According to revPBE0, NaScSeTe in R3m has a computed direct gap Eg,dir of 3.072 eV.